Calculated properties

Q: What does ωB97M-V//r²SCAN+rVV10 give for the reaction Hf(NMe2)4 → HfC8H24N4(H)* (in which the surface's O-H bond parts, with what it took from the surface in brackets; Hf(NMe2)4 = tetrakis(dimethylamido)hafnium) at a full inhibitor layer of 1-octanethiol (bound by OctSH + OH* → C8H17S* + H2O; 4.2 per nm²) on a-HfO₂ slab with 6.7 surface OH per nm² (surface cell area 1.19 nm²) (remark: not checked against measurements; from a constrained structure, not a true saddle; one patch of a glass that a learned potential made)?
A: The ΔE‡ relative to the separated reactants is 2.83 eV and the energy barrier with respect to the adsorbed state is 3.59 eV.